Task: estimate the r²SCAN+rVV10 result for Sn substituting for Si in FeSi in Pm-3m (1 in 16).
Answer: substitutional energy 3.26 eV

Task: estimate the r²SCAN+SOC result for the Se_Sb defect (site 1 of 4) in Al6 As1 N1 Sb4 in C2, monoclinic (1/16 substitution) (remark: doubtful: it includes the strain energy of another functional's geometry).
Answer: substitutional energy -1.22 eV

Task: estimate the PET-OMat-S+D3(BJ) (machine-learned potential) result for Ti substituting for In (4-fold site) in Ba2In2O5 in Ima2 (1 in 8).
Answer: substitutional energy -4.69 eV

Q: What does r²SCAN give for Zr substituting for Nb (next to 4 Nb and 12 V) in Nb3V8Mo in P3m1 (1 in 9)?
A: The substitutional energy is 0.46 eV.

Q: What does DFT-LDA give for the Pb_Ba defect in Ba1 La2 O5 Zn1 in I4/mcm, tetragonal (1/4 substitution) (remark: doubtful: it includes the strain energy of another functional's geometry)?
A: The substitutional energy is 4.32 eV.

Q: What does r²SCAN+D3(BJ) give for the Ru_Ga defect in cubic gallium nitride (1/16 substitution)?
A: The substitutional energy is 4.95 eV.

Q: What does GGA-PBEsol give for Ge substituting for Ga (site 1 of 2) in CaGa4O7 in C2/c (1 in 8)?
A: The substitutional energy is 2.02 eV.

Task: estimate the GGA-PBEsol result for the As_Sb defect (4-fold site) in Ge1 La2 Ni4 Sb3 in P-4m2, tetragonal (1/12 substitution).
Answer: substitutional energy -0.54 eV

Q: What does GGA-PBEsol give for the Ga_Ge defect in Ge1 Mn2 in P6_3/mmc, hexagonal (1/12 substitution)?
A: The substitutional energy is 0.15 eV.

Task: estimate the MACE-MPA-0 (machine-learned potential) result for the Sn_P defect (site 2 of 2) in In3 P1 Sb2 in P3m1, trigonal (1/6 substitution).
Answer: substitutional energy 0.25 eV

Q: What does r²SCAN+rVV10 give for the P_Se defect (next to 3 Zr) in Pt1 Se2 Te2 Zr1 in P3m1, trigonal (1/8 substitution) (remark: doubtful: it includes the strain energy of another functional's geometry)?
A: The substitutional energy is 1.31 eV.

Task: estimate the GGA-PBEsol result for the Cu_Ge defect in CuAl2-type iron digermanide (1/16 substitution).
Answer: substitutional energy 0.75 eV

Task: estimate the r²SCAN+SOC result for the Zr_Ti defect (site 1 of 2) in Mo3 N6 Nb1 Ti2 in R3, rhombohedral (1/8 substitution).
Answer: substitutional energy 0.66 eV

Q: What does AM05 give for the Bi_Pb defect (site 1 of 4) in Pb7 Se2 Te5 in P-1, triclinic (1/14 substitution) (remark: doubtful: it includes the strain energy of another functional's geometry)?
A: The substitutional energy is 0.88 eV.

Q: What does SevenNet-l3i5 (machine-learned potential) give for Ga substituting for Al in Mg3Zn8Al in R3m (1 in 4)?
A: The substitutional energy is -0.04 eV.

Q: What does HSE06+D3(BJ) give for the Bi_Se defect (site 3 of 4) in Ga8 S1 Se4 Te3 in P1, triclinic (1/8 substitution) (remark: doubtful: it includes the strain energy of another functional's geometry)?
A: The substitutional energy is 2.37 eV.

Q: What does vdW-DF2 give for the Sn_Al defect in Al4 Ni3 Pt1 in I4/mmm, tetragonal (1/16 substitution) (remark: doubtful: it includes the strain energy of another functional's geometry)?
A: The substitutional energy is 2.45 eV.

Q: What does GGA-PBEsol give for the Hg_Cd defect in černýite (copper cadmium tin sulfide) (1/4 substitution)?
A: The substitutional energy is 0.83 eV.

Task: estimate the HSE result for the Cu_Ag defect in Ag1 Au5 Pd2 in Pbam, orthorhombic (1/4 substitution).
Answer: substitutional energy 0.00 eV

Task: estimate the r²SCAN result for the Hg_Cu defect in As2 Cu1 In3 Te2 in P-4m2, tetragonal (1/4 substitution) (remark: doubtful).
Answer: substitutional energy 0.44 eV

Q: What does DFT-LDA give for the Sr_In defect in beta-indium monoselenide in P6_3/mmc, hexagonal (1/16 substitution) (remark: doubtful: it includes the strain energy of another functional's geometry)?
A: The substitutional energy is -0.50 eV.

Q: What does DFT-LDA give for the Sb_Si defect (6-fold site) in Si1 Ta1 Ti1 in P31m, trigonal (1/9 substitution) (remark: doubtful: it includes the strain energy of another functional's geometry)?
A: The substitutional energy is 2.24 eV.

Task: estimate the MS-B86bl result for the Mo_Ta defect (next to 12 Co and 4 Ta) in Co8 Nb1 Ta3 in P-4m2, tetragonal (1/6 substitution) (remark: doubtful: it includes the strain energy of another functional's geometry).
Answer: substitutional energy 0.54 eV

Task: estimate the TM result for Co substituting for Ru in RuRhNi2Al4 in P4/mmm (1 in 4) (remark: doubtful: it includes the strain energy of another functional's geometry).
Answer: substitutional energy 0.37 eV

Q: What does r²SCAN give for the Se_Te defect (next to 2 Bi, 3 K and 1 Sc) in Bi1 K2 Sc1 Te4 in P2/m, monoclinic (1/16 substitution)?
A: The substitutional energy is -0.45 eV.

Task: estimate the r²SCAN result for the Sn_Al defect (site 3 of 4) in Al4 As2 Ga3 Sb5 in P1, triclinic (1/8 substitution) (remark: doubtful).
Answer: substitutional energy 1.35 eV

Task: estimate the PET-OMAD-S (machine-learned potential) result for the Si_Pd defect in delta-Pd2Al3 (1/18 substitution).
Answer: substitutional energy 2.46 eV

Q: What does GGA-PBEsol give for the Na_Zr defect (next to 8 In and 4 Zr) in Au1 In3 Zr4 in P4/mmm, tetragonal (1/16 substitution)?
A: The substitutional energy is 1.22 eV.

Task: estimate the r²SCAN result for the Sr_Ca defect in Ca2 Pt9 Y1 in C2/m, monoclinic (1/6 substitution).
Answer: substitutional energy 0.38 eV

Task: estimate the MACE-MPA-0+D3(BJ) (machine-learned potential) result for the P_N defect (next to 6 Y) in N2 Sc1 Y1 in P-3m1, trigonal (1/24 substitution).
Answer: substitutional energy 3.23 eV

Task: estimate the r²SCAN result for the S_O defect (1-fold site) in F3 O4 P1 Sn3 in P1, triclinic (1/12 substitution).
Answer: substitutional energy 3.03 eV

Q: What does r²SCAN give for the Zn_Cu defect in Cu1 Rh1 Se4 in P2/m, monoclinic (1/4 substitution)?
A: The substitutional energy is -0.20 eV.